| formula | symmetry | system | theory | migration barrier [eV] |
|---|---|---|---|---|
| SnTa2O6 | C2/c, #15 | Sn interstitial migration, ion charge: 2, path: the easiest | r2SCAN on a learned potential's paths | 0.82 |